ruthenium monoboride [Immm, No. 71], (100) surface plane, 8.7 Å slab by r2SCAN+SOC => work function 4.78 eV
MnPdP [P4/nmm, No. 129], (100) surface plane, 7.3 Å slab by HSE12s (remark: doubtful) => density of states within about 0.2 eV of the Fermi level 0.248 states/eV per atom
Zr3Zn3N [Fd-3m], Sb substituting for Zn (12-fold site), 1 in 12 by hybrid DFT (HSE06) => substitution energy -0.26 eV
ScInN2 [Pmc2_1, No. 26], neutral Sc self-interstitial, 32-site supercell, all Δμ = 0 relative to the elemental phases by DFT (PBEsol) => formation energy 1.44 eV
CaYAgS3 [C2/m, No. 12], Cl replacing S (next to 4 Ag and 2 Y), sublattice concentration 1/18 by DFT (r2SCAN) => substitution energy 0.50 eV
BaMgBiH [P3m1, No. 156] by PET-OMAD-S (machine-learned potential) => bulk modulus 29 GPa
Ni5SnAs2, thin (001)-oriented layer, thickness ≈ 11 Å, indices referred to the ordered cell, P substituted for the outermost As by DFT (r2SCAN) => density of states within about 0.2 eV of the Fermi level 0.600 states/eV per atom
GaAlAsSb [Pmc2_1, No. 26], (010) surface plane, 21.6 Å slab by DFT (PBEsol) => electron affinity 4.39 eV
Pt2Se3Te [P1, No. 1] by optB88-vdW => computed band gap 0.00 eV
Zr2TiZn3 [P4/mmm, No. 123], (101) surface plane, 12.2 Å slab by WC => density of states within about 0.2 eV of the Fermi level 0.957 states/eV per atom
orthorhombic CaZrO3 [Pnma], Ta substituting for Ca, 1 in 8 by DFT (r2SCAN) => lattice constant a 5.761 Å, lattice constant b 8.039 Å, lattice constant c 5.533 Å, change in volume per atom -0.674 %
Zr2Nb2WC5 [Cm] by DFT (r2SCAN) => density of states within about 0.4 eV of the Fermi level 0.292 states/eV per atom
Zr2NbSe6, Te replacing Se (next to 1 Nb and 2 Zr) in a sheet, sublattice concentration 1/18 by DFT (PBEsol) => work function 5.03 eV
AlB2-type scandium diboride, (10-11) surface plane, 17.1 Å slab by DFT (PBEsol) => surface energy 2.60 J/m²
MgSn2Sb2 [Cmc2_1, No. 36], (110) surface plane, 9.1 Å slab by hybrid DFT (HSE06) => computed band gap 0.29 eV
Ge2Si [P2_1, No. 4], (001) surface plane, film thickness: 11.7 Å, termination: H by DFT (r2SCAN) => electron affinity 3.57 eV